DFT results

With LDA on r2SCAN+rVV10 geometries, we obtain for a vacuum-separated HfO2 (101) slab containing 6 cation planes and constructed from the tetragonal structure (space group P42/nmc) (indexed on a 3.6 × 3.6 × 5.2 Å cell, 1×2 cell, bare, doped with 1 Si for Hf per 89 Å² cell, dopants in the second cation layer) (remark: not checked against measurements) a solution energy with α-cristobalite consumed and monoclinic HfO2 released of 0.588 eV per Si and a Δ(E_vac,near − E_vac,far) on doping (faces near to and far from the dopants) of -0.01 eV.

Calculations on a vacuum-separated ZrO2 (101) slab containing 6 cation planes and constructed from the tetragonal structure (space group P42/nmc) (indexed on a 3.6 × 3.6 × 5.2 Å cell, bare, doped with 1 Si for Zr per 45 Å² cell, dopants in the middle layers) with r2SCAN+rVV10 (remark: not checked against measurements) yield a solution energy with α-cristobalite consumed and monoclinic ZrO2 released of 0.875 eV per Si and a magnitude of the dopant-induced change in the vacuum potential step across the slab of 0.09 eV.